crystal & symmetry & system & theory & remark & result \\
\hline
CsKTeF6 & P312 & applied [0001]–[11-20] shear of +3.6% & DFT-HSE06 & - & mean distance to the nearest neighbour 2.244 Å; shortest distance from K to its first shell of neighbours 2.664 Å; longest distance from K to its first shell of neighbours 2.680 Å \\
Nb2Fe3Pt3 & Pmmm & - & BLYP & doubtful: it includes the strain energy of another functional's geometry & formation energy -0.36 eV/atom \\